Simulation summary

| compound | symmetry | system | theory | remark | result |
|---|---|---|---|---|---|
| CoNi4(1 1 0) | I4/m, tetragonal | 11.6 Å film | LDA | doubtful: it includes the strain energy of another functional's geometry | surface formation energy 3.08 J/m^2 |
| Ca3Ir2B(1 0 0) | C2/c, monoclinic | 9.0 Å film | r2SCAN | - | surface formation energy 1.13 J/m^2 |
| SnZn3S4 | P-43m, cubic | - | PET-OMat-S (machine-learned potential) | doubtful: the cell is unstable against strain in DFT | Hill shear modulus 9.22 GPa; modulus of elasticity (Hill average) 26.23 GPa; elastic constant C11 73.07 GPa; elastic constant C12 47.32 GPa; elastic constant C44 7.36 GPa; VRH Poisson's ratio 0.422 |
| NpOS(1 0 0) | P4/nmm, tetragonal | 9.4 Å film | PBEsol+SOC | doubtful | work function φ 4.83 eV |
| LiUO3 | R3c | (11-20) surface, 10.8 Å film | PBEsol | - | mean nearest-neighbour (NN) spacing 1.971 Å; geometric slab thickness excluding atomic radii 9.885 Å; minimum interatomic distance 1.898 Å |
| Pt2S2SeTe | P2/m, monoclinic | neutral V_Se center, 24-atom cell, from the pure elements | r2SCAN+rVV10 | - | ΔEf 2.06 eV |
| Pt3Pd2Cu(10-10) | P-3m1, trigonal | 7.1 Å film | r2SCAN | - | theoretical Eg 0.00 eV |
| Cu2HgSnTe4 | I-42m | Ru substituting for Sn, 1 in 4 | PBEsol | doubtful | total magnetic moment per cell 0.164 μB; largest local spin magnetic moment μ_spin 0.044 μB |
| ordered Hf0.5Zr0.5C | P-3m1, trigonal | neutral Zr_i center, 36-atom cell, from the pure elements | HSE06 | doubtful: it includes the strain energy of another functional's geometry | ΔEf 9.10 eV |
| Pt7Ni | Fm-3m | Fe substituting for Ni, 1 in 4 | r2SCAN+rVV10 | - | DOS near EF (about ±0.4 eV) 1.130 states/eV per atom; spin polarization ratio near the Fermi energy -24.37 %; total magnetic moment per cell 13.11 μB; largest local spin magnetic moment μ_spin 3.590 μB |
| Ni2AuIn4 | R-3m, rhombohedral | - | PET-OMat-S (machine-learned potential) | - | volume per atom 20.4 Å^3/atom |
| Ag7Cu3 | P4/mmm | (110) surface, 8.1 Å film | BEEF-vdW | doubtful: it includes the strain energy of another functional's geometry | surface formation energy 0.91 J/m^2 |
| Sn2ZnO3 | Pmn21, orthorhombic | - | mBJ | - | strong optical absorption onset E_onset at 10 μm⁻¹ 2.372 eV; reflectance (589 nm) 20.88 %; index of refraction at 589 nm 2.682; Im(ñ) at 589 nm 0.043; index of refraction at 193 nm 1.636; Im(ñ) at 193 nm 0.771 |
| Nb5Se4 | I4/m, tetragonal | Ta_Nb center (12-fold site), 1 in 15 | HSE06 | - | ΔE_sub 0.27 eV |
| PbCd3S4 | Cm, monoclinic | - | PBEsol | - | incompressibility 38 GPa |
| KAcCl4 | P4/mmm, tetragonal | - | r2SCAN | - | E_form -2.67 eV/atom |
| Ta3AlC2 | P63/mmc | Si substituting for C, 1 in 16 | HSE06 | - | DOS near EF (about ±0.4 eV) 0.148 states/eV per atom |
| Cr4Al | - | (110) film, about 9 Å thick ({310} on the underlying cubic axes), with V for the outermost Cr | r2SCAN | - | theoretical Eg 0.00 eV |
| BaPdIn(0 0 1) | C2/m, monoclinic | 22.8 Å film | rev-vdW-DF2 | - | theoretical Eg 0.00 eV |
| In4Al4As3Sb5 | Cm, monoclinic | neutral Sb_As center (site 1 of 2), 32-atom cell | DD-PBE0 | - | theoretical largest energy gap near the Fermi level 0.690 eV; theoretical HOMO-LUMO gap 0.690 eV |
| MnFeSn4 | I422 | Cr substituting for Mn, 1 in 4 | PBEsol+DMFT | - | largest persistent d-electron local moment in the paramagnet 2.825 μB; largest unscreened (instantaneous) d-shell local moment 3.266 μB |
| TiMnRh2 | P4/mmm | (110) surface, 6.5 Å film | r2SCAN | doubtful | spin polarization ratio near the Fermi energy 11.94 % |
| Ba2NiAuAs2 | P-6m2 | neutral Ni vacancy, 24-atom cell | PBEsol+DMFT | - | largest persistent d-electron local moment in the paramagnet 0.167 μB; largest unscreened (instantaneous) d-shell local moment 0.961 μB |
| FePtMn6 | P-6m2 | - | r2SCAN | - | DOS near EF (about ±0.4 eV) 1.113 states/eV per atom |